Computed values

Within transition-state theory on ωB97M-V//r²SCAN+rVV10, the reaction C5HF6O2* + H* → Hhfac at a full inhibitor layer of hexafluoroacetylacetone (enol) (bound by Hhfac + OH* → C5HO2F6* + H2O; 2.5 per nm²) on amorphous HfO2 with 6.7 OH per nm² (1.19 nm² cell) (remark: r2SCAN+rVV10 missed its lab check on layers' densities and losses; one patch of a glass that a learned potential made) is found to have a log10 of the site-normalized net reaction rate in s⁻¹ at 150 °C, with competing channels neglected of -9.8, a log10 of the site-normalized net reaction rate in s⁻¹ at 250 °C, with competing channels neglected of -4.3, a log10 of the site-normalized net reaction rate in s⁻¹ at 350 °C, with competing channels neglected of -1.0 and a log10 of the site-normalized net reaction rate in s⁻¹ at 450 °C, with competing channels neglected of 1.1.

Within transition-state theory on r²SCAN-D4//PBE0-D3(BJ), the gas-phase reaction Cd(NEt2)2 → Cd(NHEt)(NEt2) + C2H4 (remark: not checked against measurements; a lower saddle may have been missed) is found to have a decadic logarithm of k∞ in s⁻¹ at a temperature of 200 °C of -12.7, a decadic logarithm of k∞ in s⁻¹ at a temperature of 300 °C of -8.1 and a decadic logarithm of k∞ in s⁻¹ at a temperature of 400 °C of -4.9.

Within rev-vdW-DF2, surface-bound HF on aluminum-terminated RuAl(100) (remark: some starts fell apart, so it may be short-lived) is found to have a change in zero-point energy upon adsorption of 0.03 eV, a Bader charge on the adsorbate (net) of -0.19 e, a change in work function due to adsorption of one adsorbate per 1.07 nm² of 0.50 eV and an ω_max of the adsorbate (harmonic) of 3075 1/cm.

Within PBE0-D3(BJ)/SMD//B3LYP-D4, the oxidative reaction of CH3C(O)OOH with the Ge–Ge linkage of Ge(GeH3)F2–GeH3 (a molecular model of germanium) in aqueous medium (stepwise oxidative pathway, 1 M etchant, 3 added explicit waters) (remark: this method missed its lab check; in ωB97M-V/SMD it lies below a neighboring minimum, so is no barrier from that side) is found to have a Gibbs energy of activation for TS1 measured from the separated reactants (Ge-O formation and H transfer, 25 °C) of 37.1 kJ/mol.

Within ωB97M-V/C-PCM//B3LYP-D4, the Si–O bond-breaking reaction of the SiO2 model cluster Si(OSiH3)F2-OSiH3 with HO2⁻ (O–O bond retained) in water (explicit solvation by 3 further H2O, 1 mol dm⁻³ etchant, by an associative mechanism) (remark: this method missed its lab check) is found to have a free energy of the pre-reaction complex with respect to the isolated reactants at 25 °C of 23.5 kJ/mol, a relative Gibbs energy of intermediate 1 (adduct, 25 °C, separated reactants = 0) of -35.4 kJ/mol, a ΔG‡(TS2) with respect to the separated reactants for Si–O bond formation at 25 °C of -13.0 kJ/mol, a relative free energy at 25 °C of the adduct formed as the second intermediate, with the sum of the isolated reactants set to zero of -15.1 kJ/mol, a ΔG(separated reactants → TS3) at 25 °C with 3 H transfers in TS3 of 27.8 kJ/mol and a Gibbs energy of the third reaction intermediate (adduct) minus the summed Gibbs energies of the individual reactants at 25 °C of 0.4 kJ/mol.

Within LAK on r²SCAN geometries, a Ga atom (bonded to 4 O; 3.63 Å from the defect) at an O vacancy (charge +2; the missing O was bonded to 3 In and 1 Zn; nearest metals In at 2.3 Å, In at 2.4 Å, In at 2.4 Å, Zn at 2.7 Å and Ga at 3.6 Å) in In-Ga-Zn oxide (amorphous, 4:1:1 metal atomic ratio) (remark: such values missed their lab check; a learned potential made the glass; includes a lasting rearrangement of the glass) is found to have a C_Q (e²qQ/h) of ⁷¹Ga of -10.0 MHz.

AlN(10-10), with one F on each top Al and one H on each top N, after replacing 3.2 N per nm² by 3 F each (0.93 nm² cell) was studied in r²SCAN+rVV10 (remark: a rebuilt layer, which a real surface needn't reach), where its modification-induced vacuum level shift, measured against the potential deep inside the slab equals 1.12 eV.

Within LAK, Pd3Be in Cmcm (r2SCAN structure, axes a < c < b) is found to have a ⟨v_F⟩ of 7.50 ×10⁵ m/s.

the C interstitial solute at the 22° (10 -9 -1 7)/(5 -11 6 7) asymmetric GB in hcp-Ru (position 85 in the MLIP stability order of 101 sites (most stable = 1), coverage of 0.84 solute atoms per nm²) was studied in r²SCAN + Landauer transport (remark: this method missed its lab check on pure metals' clean boundaries), where its additional specific resistance due to the solute equals 0.047 fΩ m², its specific resistance equals 0.709 fΩ m², its mean reflection coefficient for electrons arriving from the (10 -9 -1 7) grain equals 52.4 %, its mean reflection coefficient for electrons arriving from the (5 -11 6 7) grain equals 53.5 % and its area-normalised Landauer conductance, G/A equals 0.7473 ×10¹⁵ S/m².

Within r²SCAN-D4//ωB97X-D3(BJ), the gas-phase dissociative electron attachment e⁻ + NHMe → CH2=NH + H⁻ (parent molecule: methylaminyl radical) (remark: not checked against measurements) is found to have a 0 K thermochemical limit for the reaction of 0.85 eV.

Within B2GP-PLYP-D3(BJ)//ωB97X-D3(BJ), the gas-phase dissociative ionization e⁻ + Te(SiMe3)Cl → Te(SiMe3)⁺ + Cl + 2 e⁻ (remark: not checked against measurements) is found to have a 0 K thermochemical limit for the reaction of 10.42 eV.

Within HSE, substitutional Fe (FeSi) in silicon-I (-1 charge state with 1 unpaired e⁻) (remark: rough, as its electronic state depends on the k-points) is found to have a Fe self-force constant along the softest principal axis of 10.3 eV/Å², an on-site force constant of Fe along the intermediate principal axis of 10.3 eV/Å² and an on-site spring constant k_max of iron in the direction of greatest stiffness of 12.0 eV/Å².

the gas-phase reaction Ti(NHtBu)(NMe2)3 → Ti(NMe2)3 + NHtBu was studied in ωB97M-V//PBE0-D3(BJ) (remark: not checked against measurements; unsure, as CCSD(T) disagrees), where its bond dissociation enthalpy at 298 K equals 346.2 kJ/mol, its ΔG (298 K, 1 bar) equals 288 kJ/mol, its ΔG (500 K, 1 bar) equals 246 kJ/mol and its ΔG (700 K, 1 bar) equals 205 kJ/mol.

Within r²SCAN+rVV10, a single Ru adatom on Cu(111) under 1.5% of biaxial tension (remark: this method missed its lab check on metal adatoms) is found to have a ΔE_ads from the free atom (negative = exothermic) of -3.469 eV.

Disorder due to antisite defects in orthorhombic iridium monosilicide in Pnma (long-range atomic order 0.76, ordered limit 1, random limit 0) was studied in LDA on PBEsol geometries (remark: the lattice partly rebuilt itself on relaxing; a cell changed shape, which a film might not allow), where its density of states at the Fermi level equals 0.33 states/(eV atom) and its excess energy per atom over the defect-free crystal equals 0.230 eV atom⁻¹.

the gas-phase dissociative ionization e⁻ + PhNMe2 → Ph + NMe2⁺ + 2 e⁻ (parent molecule: N,N-dimethylaniline) was studied in ωB97M-V//ωB97X-D3(BJ) (remark: a ground state's spin is unsure; the ion is taken intact, though it has a lower isomer), where its 0 K thermochemical limit for the reaction equals 12.83 eV.

the gas-phase dissociative ionization e⁻ + Y(SH)2 → Y(SH) + SH⁺ + 2 e⁻ was studied in PBE0-D3(BJ)//ωB97X-D3(BJ) (remark: not checked against measurements), where its 0 K thermochemical limit for the reaction equals 14.14 eV.

Within HSE, an O vacancy in amorphous In-Ga-Zn oxide (In:Ga:Zn = 2:1:1) (171-atom sample no. 3) (remark: a learned potential made the glass; not checked against measurements) is found to have a percolation threshold energy for long-range hopping above the most stable site, charge state +2 of 1.31 eV.

a short-circuited SrNbO3/PbTiO3/SrNbO3 (001) capacitor with a tetragonal P4mm film and SrO-terminated electrodes (thickness 17 cation planes, terminated by TiO2, SrNbO3 in the cubic perovskite structure strained to match the ferroelectric, abrupt junctions, single-domain state) was studied in RPBE on r²SCAN+rVV10 geometries (remark: the same calculation in r2SCAN+rVV10 missed its lab check; sensitive to the k-mesh; carriers spilled into the film in r2SCAN+rVV10, so barriers and fields reflect a pinned band edge, not the interface; includes any change in the interface's bonding), where its change in electron Schottky barrier height on polarization reversal (P away from minus toward the electrode) equals 0.53 eV.

Within HSE06 on r²SCAN geometries, an O atom (bonded to 2 In and 1 Ga; 3.76 Å from the defect) at interstitial H (charge +1; as a hydroxyl; nearest metals Zn at 2.4 Å, Zn at 2.4 Å, In at 2.6 Å, Zn at 2.8 Å and Zn at 2.9 Å) in In-Ga-Zn oxide (amorphous, 3:1:1 metal atomic ratio) (remark: such values missed their lab check; a learned potential made the glass) is found to have an oxygen-17 quadrupolar coupling C_Q of -3.98 MHz.

A K atom occupying an Al lattice site (KAl) in B3 aluminum arsenide was studied in DD-RSH-CAM, where its most positive thermodynamically stable charge state equals 1 e and its lowest stable net charge equals -2 e.

the gas-phase dissociative ionization e⁻ + Cu(acac)(CO) → Cu(CO)⁺ + acac + 2 e⁻ (acac: acetylacetonato) was studied in ωB97M-V//ωB97X-D3(BJ) (remark: not checked against measurements), where its 0 K thermochemical limit for the reaction equals 10.92 eV.

Within harmonic transition-state theory on RPBE//rev-vdW-DF2, cyclo[CCCHCHCCCHCH]* → CHCHCCCHCHCC* on the Al/Ir-terminated (110) surface of IrAl is found to have a log10 k_f(200 °C) in s⁻¹ of -4.9, a log10 k_f(300 °C) in s⁻¹ of -1.6, a log10 k_f(400 °C) in s⁻¹ of 0.7 and a decadic logarithm of the backward rate coefficient in s⁻¹ at 300 °C of -2.8.

The initial uptake of MoO2Cl2 after the inhibitor 2,2,6,6-tetramethyl-3,5-heptanedione (enol) (100 Pa; a full layer wherever it stays) on bare Mo(110) versus amorphous SiO2 with 4.1 OH per nm² (precursor at 10 Pa) was studied in transition-state theory on r²SCAN+rVV10 (no better than guessing on published processes) (remark: this method missed its lab check on sticking probabilities; first steps on ideal surfaces, not a film's selectivity; one patch of a glass that a learned potential made; the slab has a lower form; this approach missed its lab check on selectivity; uptake on Mo(110) may be too high; uptake on SiO2 may be too low), where its log10 uptake rate on Mo(110) minus log10 uptake rate on SiO2 at 250 °C equals 6.2, its log10 uptake rate on Mo(110) minus log10 uptake rate on SiO2 at 400 °C equals 5.8 and its log10 uptake rate on Mo(110) minus log10 uptake rate on SiO2 at 550 °C equals 5.5.